- Rh2CoCuAl4 (R-3m): PET-OMat-S (machine-learned potential) formation energy per atom -0.71 eV per atom
- Co₂Ni₃ (#71): PET-OMat-S (machine-learned potential) formation energy per atom 0.00 eV per atom
- KTlCl₂ (#166): MS2 formation energy per atom -1.51 eV per atom
- Ti₅W (#38): PET-OMat-S (machine-learned potential) formation energy per atom 0.06 eV per atom
- HgZn₂Cd₂STe₄ (#1): PBEsol formation energy per atom -0.37 eV per atom
- PbH3BrClF (Pnma): r2SCAN+rVV10 formation energy per atom -0.24 eV per atom
- Zr₅Cu₃ (#123): LAK (remark: doubtful: it includes the strain energy of another functional's geometry) formation energy per atom -0.07 eV per atom
- Y₃Au₂Ag₃ (#189): RPA@r2SCAN formation energy per atom -0.54 eV per atom
- SrAuSn₃ (#107): r2SCAN formation energy per atom -0.45 eV per atom
- VZn (#129): RPA@r2SCAN (remark: doubtful: it includes the strain energy of another functional's geometry) formation energy per atom 0.00 eV per atom
- C14H14Br2N2OZn (P-1): rMS-RPBEl (remark: doubtful: it includes the strain energy of another functional's geometry) formation energy per atom -0.16 eV per atom
- CaPd₂GeSi (#129): r2SCAN+rVV10 formation energy per atom -0.74 eV per atom
- SnSi7C3Ge5 (R3m): PET-MAD-S 1.6 (machine-learned potential) formation energy per atom 0.32 eV per atom
- FeBiTe (#14): HSE06 formation energy per atom 0.32 eV per atom
- Cd₂HgSe₂Te (#156): SCAN formation energy per atom -0.49 eV per atom
- ZrTiSi (#139): WC formation energy per atom -0.83 eV per atom
- Ru₂CoCu₅ (#156): r2SCAN+rVV10 (remark: doubtful: it includes the strain energy of another functional's geometry) formation energy per atom 0.18 eV per atom
- RuCuZn₂ (#225): PBEsol formation energy per atom -0.01 eV per atom
- Nb4CrOsB4 (P4/m): r2SCAN+rVV10 formation energy per atom -0.67 eV per atom
- Li₇Nb₁₂O₂₄ (#2): HSE06 (remark: doubtful: the cell isn't fully relaxed) formation energy per atom -2.47 eV per atom
- V₃Re₅ (#123): r2SCAN formation energy per atom -0.30 eV per atom
- Al₃Te₄ (#12): rMS-RPBEl (remark: doubtful: it includes the strain energy of another functional's geometry) formation energy per atom -0.34 eV per atom
- Rb2NaZnF6 (Fm-3m): PET-MAD-S 1.6 (machine-learned potential) formation energy per atom -2.68 eV per atom
- CdHfN₂ (#141): RPA@r2SCAN formation energy per atom -0.82 eV per atom